Computed values

formula	space group	system	method	remark	result
transition state of the first step of aqueous silicon–nitrogen bond cleavage by H2F3⁻ in the silicon nitride model compound Si(NH2)(OH)2–N(SiH3)2	-	3 further explicit waters, etchant at 1 mol/L, associative path; at this point: Si-F forms	ωB97M-V/SMD//B3LYP-D4	-	Si-N Wiberg bond order (bond to the leaving group) 0.77; intrinsic atomic orbital (IAO) charge on the Si center 1.84 e; IAO atomic charge on the departing N atom -1.32 e; Wiberg bond index of the forming Si–F bond 0.19
zirconium disilicide (ZrSi2)	Cmcm, orthorhombic	C49 (axes c < a < b), (100)-plane shear along [001], relaxed shear with all other stresses zero	PBEsol	not checked against measurements; in r2SCAN an instability sets in before the peak	engineering shear strain at peak shear stress 24.5 %